Computed values

amorphous In-Zn oxide (In:Zn = 1:1), In atom (neighbours O at 2.12, 2.12, 2.21 and 2.24 Å; nearest metal In at 3.13 Å; 2.05 Å from the defect) at an O vacancy (charge +1; the missing O was bonded to 3 In; nearest metals In at 1.9 Å, In at 2.1 Å, In at 2.7 Å, Zn at 3.0 Å and Zn at 3.3 Å) by HSE06 on r²SCAN geometries (remark: a learned potential made the glass; this form is never the stable one in HSE06) → s-projected atomic spin population (PAW sphere) 0.050 electrons, p spin population ρp inside the atom's PAW sphere 0.053 electrons, nd↑ − nd↓ in the atom's PAW sphere 0.010 electrons
amorphous In-Ga-Zn oxide (In:Ga:Zn = 1:4:1), Ga atom (bonded to 5 O; 3.88 Å from the defect) at interstitial H (charge +1; as a hydroxyl; nearest metals Ga at 2.5 Å, In at 2.7 Å, Ga at 2.8 Å, In at 3.1 Å and Ga at 3.2 Å) by r²SCAN (remark: such values missed their lab check; a learned potential made the glass) → ⁷¹Ga C_Q -16.6 MHz, asymmetry parameter of the nuclear quadrupole interaction 0.64
a 2-atom Pt cluster on bare ZrN(100), unreacted with the surface by RPBE (remark: the same calculation in r2SCAN+rVV10 missed its lab check; the program warned about an electronic state) → energy of the heaped or upright form less the flat-lying form 0.70 eV
body-centered cubic Sr, crystal structure from r2SCAN by r²SCAN → ρ₀λ product (constant mean free path approximation) 25.8 ×10⁻¹⁶ Ω m²
SiOCH model surface of methylated a-SiO2 (2.8 Si-CH3/nm², 1.4 OH/nm²), reaction Ru(tmm)(CO)3 → Ru(tmm)(CO)2* + CO (Ru(tmm)(CO)3 = tricarbonyl(trimethylenemethane)ruthenium) at a full inhibitor layer of butylphosphonic acid (bound by BuPO3H2 + OH* → PC4H10O3* + H2O; 0.7 per nm²), 1.45 nm² surface unit cell, gas-phase pressure of 10 Pa by transition-state theory on HSE06-D3(BJ)//r²SCAN+rVV10 (remark: not checked against measurements; one patch of a glass that a learned potential made; the slab may have a lower form; with estimated vibrations) → log10 of the net rate per site in s⁻¹ at 150 °C, for this reaction in the absence of competing ones -16.2, log10 of the net rate per site in s⁻¹ at 250 °C, for this reaction in the absence of competing ones -13.2, log10 of the net rate per site in s⁻¹ at 350 °C, for this reaction in the absence of competing ones -11.2
polar orthorhombic (Pca21) ZrO2 with Ge on 9.38% of the cation sites, stress-free, one quasi-random Zr29Ge3O64 cell, uniform polarization reversal with oxygen crossing the cation planes, through Pbcm by r²SCAN+rVV10 (remark: not checked against measurements; the polar phase is strongly distorted) → ferroelectric switching barrier 163.1 meV per formula unit, energy of the switched state relative to the initial state, with the dopant sites unchanged -0.9 meV per formula unit, Ps along c (ΔP/2) 84.0 μC cm⁻²
WCl4 adsorbate on a tetragonal WSi2(112) slab with Si termination and a pre-existing Si adlayer of 14.5 atoms/nm², slab cell with a surface area of 1.24 nm² by r²SCAN+rVV10//rev-vdW-DF2 (remark: the same calculation in rev-vdW-DF2 missed its lab check on clean surfaces; the surface itself rearranges; an adsorbed state may be short-lived; the search may have missed a lower arrangement of the layer) → E_ads (negative if bound) -3.02 eV
CH3CHCHC(CH3)O adsorbed on the Mo(110) surface by rev-vdW-DF2 → ΔE_ZPE,ads -0.08 eV, net atoms-in-molecules (AIM) charge of the adsorbate -1.48 e, work function change upon adsorption at one adsorbate per 1.12 nm² -0.70 eV, upper end of the adsorbate's harmonic vibrational spectrum 3023 cm⁻¹
gas-phase reaction CoCp(CO)(N2) → CoCp(CO) + N2 by ωB97M-V//PBE0-D3(BJ) (remark: this method missed its lab check; unsure, as CCSD(T) disagrees; a ground state's spin is unsure) → ΔH_diss(298 K) of the bond 8.8 kJ mol⁻¹, ΔGr at 298 K and 1 bar -39 kJ mol⁻¹, ΔGr at 500 K and 1 bar -72 kJ mol⁻¹, ΔGr at 700 K and 1 bar -104 kJ mol⁻¹
bare W(110), reaction RuCp2 → Ru(C5H5)* + C5H5* (dissociative adsorption), 1.13 nm² cell by RPBE//r²SCAN+rVV10 (remark: not checked against measurements) → adsorption energy before reaction (negative if bound) 0.59 eV, energy of the product relative to the separated reactants -2.42 eV
reaction Mo((CH3)3CN)* → Mo* + (CH3)3CN* on Si-terminated tetragonal MoSi2(112) by optB88-vdW//rev-vdW-DF2 (remark: the same calculation in rev-vdW-DF2 missed its lab check; a much lower path may exist) → activation energy from the adsorbed reactant 1.62 eV
gas-phase dissociative electron attachment e⁻ + TiCl(OEt) → TiCl + OEt⁻ by B2GP-PLYP-D3(BJ)//ωB97X-D3(BJ) (remark: not checked against measurements) → thermochemical reaction threshold ΔE(0 K) 3.34 eV
4H-SiC, Cu(Si) defect, 4H polytype, charge -1, spin 1, on the hexagonal site of Si, about C3v symmetry, nucleus: C with 3 Si at 1.82 Å and 1 Cu at 2.00 Å, 2.0 Å from the atom with the most spin by r²SCAN on HSE06 geometries (remark: not fully relaxed) → spin density integrated over the atom's Voronoi cell 0.034 electrons
GaN (P63mc), hexagonal wurtzite, (0001)[1-100] shear superimposed on a constant hydrostatic tensile preload of 2 GPa, other stresses relaxed, stress and strain zeroed after preloading by RPBE → Cauchy shear stress at 1.4% shear strain 1.20 GPa, Cauchy shear stress at 3.5% shear strain 3.01 GPa, Cauchy shear stress at 7% shear strain 5.92 GPa, Cauchy shear stress at 10.5% shear strain 8.66 GPa, Cauchy shear stress at 14% shear strain 11.1 GPa, Cauchy shear stress at 17.5% shear strain 13.3 GPa
H_i defect in amorphous In-Zn oxide, cation ratio In:Zn = 1:5, number of atoms: 150, sample index: 2 by r²SCAN + transition-state theory (remark: a learned potential made the glass; the activation energy is too high, to judge by measurements) → log10 D (cm²/s) at 100 °C, q = +1 -17.5, log10 D (cm²/s) at 200 °C, q = +1 -14.1, log10 D (cm²/s) at 300 °C, q = +1 -11.9, log10 D (cm²/s) at 400 °C, q = +1 -10.4
monoclinic HfO2 (P21/c), Ni(Hf) defect, spin state with total moment 2 μB for defect charge 0 and 1 μB for defect charge -1 by r²SCAN (remark: the spin is unsure; from an extrapolated curve; such values missed their lab check) → structural relaxation energy of the q = 0 state from the atomic positions of the q = -1 state 0.75 eV, dimensionless Huang–Rhys coupling constant S for the defect relaxing in charge state 0 from its charge -1 geometry 23
gaseous SiHFCl2, name: dichlorofluorosilane by ωB97X-D3(BJ) → bond angle ∠(F–Si–H) 109 °
Br atom adsorbed on bare NiAl(110), surface coverage 1.08 /nm² by r²SCAN+rVV10 → minimum Br-Ni distance between adsorbate Br and surface Ni 2.55 Å, minimum Br-Al distance between adsorbate Br and surface Al 2.53 Å
Si, Ar(i) defect, in the most stable geometry along its diffusion pathway by HSE06 (remark: a rival form or path lies close; the same calculation in r2SCAN missed its lab check) → relaxation volume of the defect with charge 0 24.1 Å³
a single Ru adatom on Ta(110) with Sb in a quarter of its top layer by transition-state theory on r²SCAN+rVV10 (remark: not checked against measurements; probably depends on the cell's size; the added element's arrangement is assumed) → adatom hop rate per path along the easy diffusion direction at 25 °C 1.3e-06 s⁻¹, adatom hop rate per path along the easy diffusion direction at 100 °C 0.0061 s⁻¹, adatom hop rate per path along the easy diffusion direction at 250 °C 98 s⁻¹, adatom hop rate per path along the easy diffusion direction at 400 °C 21000 s⁻¹
dissociative (e,2e) ionization of gas-phase AlCl2(NCO) to NCO⁺ and neutral AlCl2 by B2GP-PLYP-D3(BJ)//ωB97X-D3(BJ) (remark: not checked against measurements) → thermochemical reaction threshold ΔE(0 K) 16.98 eV
F atom elimination from TiF2Cl upon gas-phase electron capture to leave the TiFCl⁻ anion by B2GP-PLYP-D3(BJ)//ωB97X-D3(BJ) (remark: not checked against measurements; a ground state's spin is unsure; spin-contaminated) → thermochemical reaction threshold ΔE(0 K) 5.14 eV
aqueous cleavage of the Si-H bond of Si(AsH2)(SiH3)(OH)-H (a cluster model of silicon with arsenic) by HF, extra explicit waters: 3, etchant: 1 M, mechanism: associative by r²SCAN-D4/SMD//B3LYP-D4 (remark: this method missed its lab check) → G_rel of the reactant complex (RC) at 25 °C, with the infinitely separated reactants set to zero 14.4 kJ mol⁻¹, Gibbs energy of activation for TS1 measured from the separated reactants (Si-F formation and H transfer, 25 °C) 53.0 kJ mol⁻¹, Gibbs free energy of the intermediate (adduct) relative to the separated reactants at 25 °C 41.9 kJ mol⁻¹, free energy of the Si–H cleavage/H-transfer transition state TS2 at 25 °C relative to the reactants at infinite separation 47.0 kJ mol⁻¹, product-complex free energy at 25 °C, referenced to the free reactants -73.0 kJ mol⁻¹
clean Ru(0001), reaction C7H5O* + H2O → benzaldehyde + OH* at a full inhibitor layer of benzaldehyde (bound by benzaldehyde → C7H5O* + ½ H2; 2.5 per nm²), in-plane cell area 1.57 nm² by rev-vdW-DF2//r²SCAN+rVV10 (remark: r2SCAN+rVV10 missed its lab check on layers' densities and losses) → transition-state energy referenced to the reactants at infinite separation 0.66 eV, E(adsorbed products) − E(separated reactants) -0.95 eV, reaction energy from the separated reactants to the separated products 2.39 eV, energy cost of desorbing the volatile by-product 3.33 eV